Calculated properties

## bare Cu(111), reaction [C4H9S]* + Hf(OtBu)4 → OtBu* + [C4H9S]Hf(OtBu)3* (Hf(OtBu)4 = tetrakis(tert-butoxo)hafnium) at a full inhibitor layer of butanethiol (bound by BuSH → C4H9S* + ½ H2; 6.1 per nm²), 1.48 nm² cell, gas at 10 Pa
transition-state theory on optB88-vdW//r²SCAN+rVV10 results
remark: not checked against measurements; a higher saddle may lie on the way; a surface atom is drawn up, over an unknown barrier; an inhibitor lifts off the surface, over an unknown barrier; an unconfirmed saddle; with estimated vibrations
common logarithm of the forward reaction rate coefficient (per second, from the adsorbed state) at 250 °C: -10.0